SiH₃N(CH₃)₂_ad on the Si termination of tetragonal WSi₂(112) already bearing O adatoms at an areal density of 12.9 nm⁻², 1.24 nm² surface supercell by r2SCAN+rVV10//rev-vdW-DF2 (remark: the same calculation in rev-vdW-DF2 missed its lab check on clean surfaces; the surface itself rearranges; may include a further rebuilding of the surface) => adsorption energy, with more negative values meaning stronger binding -1.65 eV, change in adsorption energy relative to the clean surface (positive = weaker binding) -0.22 eV
monoclinic HfO₂ (space group P2₁/c), Al_Hf-Nb_Hf complex, charge +1, spin 1/2, about C1 symmetry, nucleus: O with 3 Hf at 2.03 to 2.16 Å, 2.94 Å from the atom with the most spin by PBEsol on HSE06 geometries (remark: a lower, rearranged state exists) => ¹⁷O isotropic hyperfine coupling constant -2.21 MHz, anisotropic part b of the ¹⁷O hyperfine interaction (A∥ = a_iso + 2b) -6.05 MHz, nuclear quadrupole coupling constant of ¹⁷O -0.89 MHz, spin-up minus spin-down electron count in the atom's Voronoi cell 0.037 electrons